{"formula": "CsKBr2", "sg": "P-3m1", "case": "(11-20) surface, 7.1 Å film", "xc": "DFT (PBEsol)", "VBM depth below vacuum [eV]": 5.4}
{"formula": "tetragonal CrZrN2", "sg": "P4/mmm", "case": "(110) facet, 8.8 Å film", "xc": "PW91", "net magnetization [Bohr magnetons per atom]": 0.7}
{"formula": "Ta", "case": "(110) film, about 14 Å thick, with Ti for the outermost Ta", "xc": "DFT (PBEsol)", "net magnetization [Bohr magnetons per atom]": 0.3}
{"formula": "orthorhombic TiO2", "sg": "C222_1", "case": "neutral oxygen vacancy (site 1 of 3), 36-atom cell, O-rich", "xc": "MACE-MPA-0 (machine-learned potential)", "ΔEf [eV]": 5.6}
{"formula": "triclinic YScN2", "sg": "P-1", "case": "neutral nitrogen vacancy (next to 2 Sc and 4 Y), 24-atom cell, from the pure elements", "xc": "DFT (LDA)", "ΔEf [eV]": 3.9}
{"formula": "tetragonal PtCuAl4", "sg": "I422", "case": "neutral copper-on-aluminum antisite defect, 24-atom cell", "xc": "DFT (PBEsol)", "DOS within ~0.4 eV of EF [states/eV per atom]": 0.369}
{"formula": "tetragonal IrPd2NiGe2", "sg": "P4/nmm", "xc": "DFT (PBEsol)", "average volume per atom [Å^3/atom]": 14}
{"formula": "brucite-type H2FeO2", "case": "nanosheet, 5 layers", "xc": "rev-vdW-DF2", "WF [eV]": 2.1}